Ta₂SnSe₄(1 0 0) surface (Imm2, #44), 5.1 Å thin film | vdW-DF2 | electronic DOS in a window of about ±0.2 eV centered on the Fermi energy 0.408 states/eV per atom